zinc germanium arsenide (P-4m2), at 600 K
functional: r2SCAN
frequency ω at which the normalized cumulative κL of 100 nm grains reaches 50%: 71 cm^-1
frequency ω at which the normalized cumulative κL of 100 nm grains reaches 90%: 141 cm^-1